DFT (PBEsol) predicts that the tetragonal NbCrN (100) surface (space group No. 129) (d_slab = 4.5 Å) (remark: doubtful) has a surface energy per unit area of 3.40 J/m2.